formula	method	remark	result
dissociation of adsorbed SiH2I2 into adsorbed SiHI2 and H on Ni/Si-terminated NiSi(010) (b < a < c setting)	harmonic transition-state theory on rev-vdW-DF2	this method missed its lab check on barriers	log10(k_f/s⁻¹) at 200 °C 12.9; log10(k_f/s⁻¹) at 300 °C 13.0; log10(k_f/s⁻¹) at 400 °C 13.0; reactive sticking coefficient at 300 °C (log10) 0.0
surface reaction NH3(ads) + Cl(ads) → NH2(ads) + HCl(ads) on Al/Co-terminated CoAl(110)	harmonic transition-state theory on r2SCAN+rVV10//rev-vdW-DF2	the same calculation in rev-vdW-DF2 missed its lab check on barriers; the slab's lower magnetic state isn't used	log10(k_f/s⁻¹) at 200 °C, per site at unit coverages -5.7; log10(k_f/s⁻¹) at 300 °C, per site at unit coverages -2.5; log10(k_f/s⁻¹) at 400 °C, per site at unit coverages -0.3; log10 of the reverse rate coefficient in s⁻¹ per surface site at 300 °C, for unit coverages of the reacting species 11.7